DFT results

r²SCAN gives MgThN2 (P3m1) a volume per atom of 16.2 Å3/atom.
r2SCAN+DMFT at 600 K, paramagnetic gives CaTi2O4 (Cmcm) (double counting: following, bands: r2scan, kelvin: 600) an Eg (DMFT, paramagnetic) of 0.0 eV, a DMFT long-time local moment along one axis in the paramagnetic state, maximum over sites of 0.55 μ_B and a highest DMFT-calculated instantaneous local moment along the quantization axis of 1.30 μ_B.
r²SCAN gives the (10-12) surface of CuReN2 (P63/mmc) a surface energy of 2.40 J m⁻².
HSE06 gives CdMn3Se4 (Pmma) a theoretical smallest direct band-gap energy Eg,dir of 2.32 eV.